Computed values

According to GGA-PBEsol, Nb<sub>2</sub>SiC in P4/mmm (+2% biaxial strain parallel to (001)) has a DOS within ~0.2 eV of E<sub>F</sub> of 0.550 states/eV per atom, a mean carrier speed at the Fermi energy of 5.458 10⁵ m/s, an E<sub>strained</sub> − E<sub>unstrained</sub> of 17.11 meV/atom and an average in-plane normal stress (+ tensile, − compressive) of 9.462 GPa.

At the RPBE level, Sr<sub>2</sub>CaCl<sub>6</sub> in I4/mmm (at the lattice parameters of Ba<sub>2</sub>CaCl<sub>6</sub>) shows a computed band gap E<sub>g</sub> of 3.91 eV.

According to PBE+D3(BJ), ReSSe in P3m1 has an average volume per atom of 17.8 Å^3/atom.

According to SevenNet-l3i5 (machine-learned potential), Sc4YAlN6 in C2/m has a shear modulus (VRH average) of 118.8 GPa, a Hill Young's modulus E<sub>H</sub> of 295.0 GPa, a Poisson's ratio (Voigt–Reuss–Hill average) of 0.241, an aggregate compressional wave velocity V<sub>P</sub> of 8.787 km s⁻¹, an aggregate shear-wave velocity V<sub>S</sub> of 5.133 km s⁻¹ and a θ<sub>D</sub> from the mean sound velocity of 747.6 K.

According to GW (G₀W₀@LDA), HfPtS4 in P2/m (+2.4% biaxial strain in the (100) plane) (remark: doubtful: the step to a band edge, which was taken from another method's bands, may not hold here) has a computed minimum vertical band gap of 1.548 eV.

At the PET-MAD-S 1.6 (machine-learned potential) level, MgZnO<sub>2</sub> in Pmn2<sub>1</sub> (-1.6% [001] uniaxial strain) (remark: without LO-TO splitting) shows a maximum zone-center phonon frequency (no LO-TO splitting) of 631 cm-1.

At the PET-MAD-S 1.6 (machine-learned potential) level, NbSiC<sub>2</sub> in P3m1 (remark: without LO-TO splitting) shows a maximum zone-center phonon frequency (no LO-TO splitting) of 826 cm-1.

At the GGA-PBEsol level, Ge<sub>3</sub>Si<sub>11</sub> in Imm2 (P = 3 GPa) shows an average volume per atom of 19.9 Å^3/atom.